[revTPSS] hexagonal C40 TiSi2: N(E) within ~0.2 eV of E_F = 0.393 states/eV per atom
[PBEsol+DMFT] Ti4Cr3C2N5 [R3m, no. 160], at the lattice parameters of Hf4Cr3C2N5: maximum long-time d-shell magnetic moment in the paramagnetic phase = 3.012 μB, max. instantaneous d moment = 3.307 μB